At the RPBE+D4 level, Cl diffusion in bulk Cu (remark: the same calculation in r2SCAN missed its lab check) shows an energy of the substitutional Cl above the most stable state of Cl there of 0.00 eV and an energy of the pair of substitutional Cl and a vacancy on Cu sites above the most stable state of Cl there of 0.91 eV.